Crystal  Symmetry  Case  Functional  Remark  ²⁷Al nuclear quadrupole coupling constant (NQCC) [MHz]  Integrated spin magnetization in the atom's Voronoi volume [electrons]
alpha-quartz SiO2  P3221  Al on Si's site, charge +1, spin 1, about C2 symmetry, nucleus: Al with 4 O at 1.67 to 1.80 Å, part of the defect, 1.8 Å from the atom with the most spin  DD-PBE0 on HSE06 geometries  HSE06, which gave the structure, may spread the hole too far  -17.4  -0.016
α-Al2O3  R-3c  C on O's site next to N on O's site, charge +2, spin 1/2, about C1 symmetry, nucleus: Al with 5 O at 1.84 to 1.99 Å and 1 C at 2.15 Å, 2.15 Å from the atom with the most spin  PBEsol on HSE06 geometries  -  4.85  0.034
wurtzite AlN  P63mc  vacancy of N next to interstitial H, charge -1, spin 1/2, about C1 symmetry, nucleus: Al with 4 N at 1.87 to 1.89 Å, 3.08 Å from the atom with the most spin  DD-PBE0 on HSE06 geometries  -  0.91  0.009
HfZrO4  #7  Al dopant on a Hf site, polar orthorhombic phase, Hf and Zr in alternate (001) planes, charge +1, spin 1, about C1 symmetry, nucleus: Al with 5 O at 1.84 to 1.94 Å, part of the defect, 1.94 Å from the atom with the most spin  PBEsol on HSE06 geometries  a lower, rearranged state exists  4.95  -0.008